DFT results

Within r²SCAN+rVV10, Si(100) slab with S surface coverage of 3.4 atoms per square nanometre, built from the bare p(2×2) surface with buckled dimers (1.18 nm^2 surface supercell) (remark: a rebuilt layer, which a real surface needn't reach; from a provisional projection) is found to have a pre-modification mean ICOHP of the Si-Si back bonds that survive, at surface Si that becomes bonded to 2 added S of -5.46 eV and a mean ICOHP of the intact Si–Si back bonds after modification, for surface Si bonded to 2 added S of -5.57 eV.